Computed values

r²SCAN run on LiMg3Mn3Ti7N14 (P1) finished: density = 4.73 g/cm³, ΔE vs. competing phases = 53 meV atom⁻¹, cohesive energy = 5.53 eV per atom, electronic density of states at the Fermi level N(E_F) = 0.06 per eV per atom
r²SCAN run on ZnV7O17 (P-1) finished: volume per atom = 14.2 A^3/atom